Calculated properties

The (101̄0) surface of hexagonal Sc₂Fe₃Cu intermetallic (#194) (12.5 Å thick film) was studied in r2SCAN, where its density of states within about 0.2 eV of the Fermi level equals 0.816 states/eV per atom, its spin polarisation near the Fermi level equals -38.71 % and its largest spin moment on one atom equals 2.824 μB.
A Te_I center (site 3 of 3) in triclinic W₂O₃I₄ (#2) (substitution level 1/16) was studied in sX-LDA (remark: doubtful), where its net spin moment of the cell equals 1 μB.
The (010) surface of orthorhombic InAgSe₂ (8.5 Å thick film) was studied in HSE06, where its surface energy equals 0.28 J/m².
The (112̄0) surface of rhombohedral GaHgSbTe (#160) (11.1 Å thick film) was studied in N12-SX, where its ionization potential equals 4.91 eV.
An In_Ge center (next to 2 Ge and 2 Si) in orthorhombic GeSi₂ (#69) (substitution level 1/12) was studied in AM05 (remark: doubtful: it includes the strain energy of another functional's geometry), where its substitution energy equals 0.86 eV.
Within r2SCAN, the (110) surface of cubic ScRu₂Bi intermetallic (#225) (9.1 Å thick film) is found to have a surface energy of 1.59 J/m².
Within MACE-MPA-0 (machine-learned potential), a Cu_Au center in tetragonal cobalt gold sulfide (Co₂AuS₄) (#141) (substitution level 1/4) is found to have a substitution energy of -0.93 eV.
Within r2SCAN, a neutral Al interstitial in Ga4Al2PAs5 (P1) (24-atom cell, from the pure elements) (remark: doubtful) is found to have a defect formation energy of 2.95 eV.